First-principles data

According to MACE-MPA-0+D3(BJ) (machine-learned potential), AgH4AsO4 in P2/m, monoclinic (remark: without LO-TO splitting) has a top optical phonon of 3676 cm⁻¹.
According to DFT (PBEsol), CsAuSe in Cmcm, orthorhombic (+0.75% biaxial strain in the (001) plane) (remark: without LO-TO splitting) has a top optical phonon of 234 cm⁻¹.
At the PET-OMat-S (machine-learned potential) level, LiAuCl2 in P4/mmm, tetragonal (remark: without LO-TO splitting) shows a top optical phonon of 206 cm⁻¹.
According to SevenNet-0 (machine-learned potential), BaCaSn2O6 in P4/mmm, tetragonal (remark: without LO-TO splitting) has a top optical phonon of 734 cm⁻¹.